Calculated properties

Ga-Zn-O in the amorphous phase (Ga:Zn at. ratio 5:1), Ga atom (bonded to 4 O at 1.81 to 1.86 Å) (the lower in coupling of 2 such), non-defective cell, melt-quench realization 6 | HSE06 on r²SCAN geometries (remark: such values missed their lab check; a learned potential made the glass) | ⁷¹Ga quadrupolar coupling constant C_Q -14.6 MHz
amorphous 1:4:1 indium-gallium-zinc oxide, Ga atom (bonded to 5 O; to 4 O without the defect; 3.46 Å from the defect) at an O vacancy holding two H (charge 0; as two H on metals; the missing O was bonded to 1 In, 1 Ga and 1 Zn; nearest metals Ga at 1.7 Å, Zn at 2.1 Å, In at 2.3 Å, Ga at 3.3 Å and Ga at 3.7 Å) | LAK on r²SCAN geometries (remark: such values missed their lab check; a learned potential made the glass) | ⁷¹Ga quadrupolar coupling constant C_Q -22.4 MHz